DFT results

Sc₄SiPS₂(1 0 0) surface [#119], film thickness 10.5 Å
functional: HSE
remark: doubtful
electronic density of states near the Fermi level (within about 0.2 eV): 0.214 states/eV per atom

In [P4132], (001) surface, 8.1 Å film
functional: GGA-PBEsol
electron work function: 3.97 eV
experiment: In (I4/mmm): work function = 4.1 eV (approximate)

Fe₂CoPt₂Ni [#99]
functional: GGA-PBEsol
E_f: -0.08 eV atom⁻¹

IrCo₂NiGa₄(101̄0) surface [#166], film thickness 4.7 Å
functional: GGA-PBEsol
electronic density of states near the Fermi level (within about 0.2 eV): 0.662 states/eV per atom
DOS spin polarization near EF: -13.88 %
largest single-site spin moment (m_max): 0.675 Bohr magnetons

Mg2Cd3S3Se2 [Imm2], (100) surface, 6.2 Å film
functional: r²SCAN
valence band maximum below the vacuum level: 5.83 eV

TaW₄S₈Se₂ [#8], 2D slab, 1L nanosheet
functional: r2SCAN+D3(BJ)
cleavage energy Ecl: 0.47 J/m^2

Zr₆RhSb₂ [#157], indium at the antimony position (In_Sb), substitution level 1/6
functional: r2SCAN+SOC
electronic density of states near the Fermi level (within about 0.4 eV): 0.831 states/eV per atom

Ta₂CrPd₉ [#123], neutral antisite chromium on the tantalum sublattice (Cr_Ta), 24-atom supercell
functional: r²SCAN
mean outward displacement of first-shell atoms from the defect site: 0.019 angstrom
maximum atomic displacement in the host lattice: 0.078 angstrom

HfRh₂Al₅ [#139]
functional: r²SCAN
volume per atom: 15.3 Å³ per atom

NaFeO₆I(112̄0) surface [#149], film thickness 10.0 Å
functional: LDA+U
largest single-site spin moment (m_max): 3.764 Bohr magnetons

Sr₂Cu₂CoO₂Se₂(1 0 0) surface [#139], film thickness 3.9 Å
functional: r²SCAN
calculated band gap Eg: 0.00 eV

Fe₂CoPd₃(1 1 0) surface [#123], film thickness 5.6 Å
functional: vdW-DF-C09
remark: doubtful
DOS spin polarization near EF: -75.74 %

Ba₂Ag₄BiAs₃ [#115]
functional: HSE
remark: doubtful
electronic density of states near the Fermi level (within about 0.4 eV): 0.230 states/eV per atom

HfSnS₂Se₂ [#5], neutral interstitial tin (Snᵢ), 24-atom supercell
functional: r²SCAN
maximum atomic displacement in the host lattice: 0.207 angstrom

β1-Cu3Al [Fm-3m], V substituting for Al, 1 in 8
functional: PET-OMat-S (machine-learned potential)
energy of substitution: 1.65 eV

Ti₂FeIr [#225], neutral antisite titanium on the iron sublattice (Ti_Fe), 32-atom supercell
functional: r²SCAN
mean outward displacement of first-shell atoms from the defect site: 0.051 angstrom
maximum atomic displacement in the host lattice: 0.051 angstrom

MnSb₂S₄ [#2]
functional: B1WC
remark: not the ground state
calculated widest gap in the density of states around EF: 1.735 eV
calculated E_LUMO − E_HOMO: 1.735 eV
largest single-site spin moment (m_max): 4.420 Bohr magnetons
experiment: MnSb2S4 (phase not stated): band gap = 1.0 eV (600 to 750 K, thermal gap, electrical conductivity)

RuRh₂Pt(1 1 0) surface [#99], film thickness 7.6 Å
functional: TM
electron work function: 5.25 eV

V₁₅Rh [#221], neutral vanadium-site vacancy (v_V) (site 3 of 4), 32-atom supercell
functional: r²SCAN
mean outward displacement of first-shell atoms from the defect site: -0.136 angstrom
maximum atomic displacement in the host lattice: 0.137 angstrom

ScZr2PdCu2Al3 [Amm2], Au substituting for Pd, 1 in 4
functional: SOGGA
remark: doubtful: it includes the strain energy of another functional's geometry
energy of substitution: 0.45 eV

Ir12Co2Ru [I4/m]
functional: r²SCAN
calculated band gap Eg: 0.00 eV

Sn₅Ge₃Si₄ [#6], bismuth at the tin position (Bi_Sn) (site 5 of 5), substitution level 1/10
functional: HISS
electronic density of states near the Fermi level (within about 0.4 eV): 0.159 states/eV per atom

CaB₂C₂(1 0 0) surface [#140], film thickness 10.7 Å
functional: DFT-LDA
remark: doubtful: it includes the strain energy of another functional's geometry
specific surface energy: 2.67 J/m^2

Ni₂Sn(112̄0) surface [#194], film thickness 8.5 Å
functional: HISS
remark: doubtful: it includes the strain energy of another functional's geometry
specific surface energy: 1.57 J/m^2

stannite Cu₂ZnSiTe₄ [#121], germanium at the zinc position (Ge_Zn), substitution level 1/4
functional: r²SCAN
a: 6.042 angstrom
c-axis length: 11.86 angstrom
average of the 4 shortest interatomic distances from the doping site: 2.864 angstrom
relative change in mean atomic volume: 1.808 %

Cs₃H₂F(1 0 0) surface [#139], film thickness 10.8 Å
functional: HSE
specific surface energy: 0.22 J/m^2

Hf₃S₂Te₄ [#156], arsenic at the tellurium position (As_Te) (site 1 of 4), substitution level 1/16
functional: BEEF-vdW
electronic density of states near the Fermi level (within about 0.4 eV): 0.206 states/eV per atom

ZrSnPt2S8 [P-3m1], neutral Sn-on-S antisite (site 2 of 4), 36-atom cell, from the pure elements
functional: PET-OMat-S+D3(BJ) (machine-learned potential)
defect formation enthalpy ΔHf: 1.60 eV

KVCl₆(1 1 0) surface [#216], film thickness 10.2 Å
functional: HISS
calculated band gap Eg: 2.51 eV

Hf₂CuAgGe₄ [#115]
functional: AM05
remark: doubtful: it includes the strain energy of another functional's geometry
formation energy referenced to the P4/nmm phases of HfCuGe₂ and HfAgGe₂: 17.19 meV/atom

RaSnF₆(112̄0) surface [#148], film thickness 3.8 Å
functional: HSE
remark: doubtful: it includes the strain energy of another functional's geometry
specific surface energy: 0.22 J/m^2

LiVF6 [C2/m], (100) surface, 11.3 Å film
functional: DFT-LDA
CBM depth below vacuum: 7.21 eV